crystal, space group, functional, result, observed
Ag1 O6 Sb1 Ti2, R3, DFT (PBEsol), me* 1.26 m0, -
Ga1 In1 O3, R3c, GW (G0W0 from PBE), theoretical E_gap 3.1 eV, "Ga1 In1 O3 (β-Ga2O3 type, C2/m): band gap 3.3 eV (approximate)"